DFT results

Task: estimate the PBEsol result for a kink in the B step (close-packed, with a triangular microfacet) on the (111) surface of Co [Fm-3m] (unreconstructed, from the vicinal (9 11 5) surface with kinks 6.1 Å apart and terraces 7.1 Å wide) (remark: the same calculation in r2SCAN+rVV10 missed its lab check).
Answer: kink formation energy 257 meV, mean distance between thermal kinks (estimated at 25 °C for independent kinks) 2700 nm, mean distance between thermal kinks (estimated at 200 °C for independent kinks) 67 nm and mean distance between thermal kinks (estimated at 400 °C for independent kinks) 11 nm